## a-InGaZnO4 (cooling rate 270 K/ps), Ga atom (bonded to 4 O at 1.80 to 1.89 Å), pristine, quenched model 4
LAK on r2SCAN geometries results
remark: such values missed their lab check; a learned potential made the glass; the sign means little, as η is near 1
quadrupole coupling C_Q of ⁷¹Ga: 12.3 MHz

## Ga2O3 in the amorphous state, Ga atom (bonded to 4 O; 3.13 Å from the defect) at an O vacancy holding one H (charge -1; as H on metal; the missing O was bonded to 3 Ga; nearest metals Ga at 1.3 Å, Ga at 1.8 Å, Ga at 2.5 Å, Ga at 3.0 Å and Ga at 3.1 Å)
r²SCAN results
remark: such values missed their lab check; a learned potential made the glass; metals trap two of the electrons, and in HSE06 such forms are almost never as stable as charge +1
quadrupole coupling C_Q of ⁷¹Ga: -15.4 MHz
field-gradient asymmetry η: 0.24